{"compound": "Ga4IrNi3Y2", "space_group": "P-4m2", "method": "DFT (r2SCAN)", "bulk modulus B [GPa]": 131}
{"compound": "Rh2CoFe", "space_group": "P4/mmm", "method": "DFT (r2SCAN)", "bulk modulus B [GPa]": 215}
{"compound": "Ta3CrSr4O12", "space_group": "Im-3m", "method": "r2SCAN+U", "bulk modulus B [GPa]": 190}
{"compound": "Na2RbCs3As2", "space_group": "P3m1", "method": "r2SCAN+rVV10", "bulk modulus B [GPa]": 15}